According to HSE06 ΔSCF on r²SCAN+rVV10 geometries, a C atom (in C8H19HfO3; bonded to O and 3 C; one of 2 alike) of the adsorbed product of the step O-Hf(OtBu)3* + H2O → O-Hf(OH)(OtBu)2* + tBuOH (earlier: Hf(OtBu)4 binds at O-H and loses OtBu as tBuOH) on hydroxylated m-HfO2(-111) with terminal and bridging OH coverages of 2.3 and 2.3 nm⁻² (surface concentration Γ = 0.76 nm⁻²) (remark: its lab check passed, but had no case like this; the product may have lower forms) has a C 1s BE (vs. E_vac of the adsorbate-free surface, one-point calibration to experiment) of 292.04 eV.
According to r²SCAN ΔSCF on r²SCAN+rVV10 geometries, a C atom (in a molecule with no bond to the surface; bonded to 3 H and C; one of 3 alike) of intact adsorbed tBuNH2 on (101)-oriented α-cristobalite SiO2 with a single-silanol surface concentration of 4.9 × 10¹⁴ cm⁻² (surface concentration Γ = 0.61 nm⁻²) (remark: its lab check passed, but had no case like this) has a C 1s BE (vs. E_vac of the adsorbate-free surface, one-point calibration to experiment) of 290.41 eV.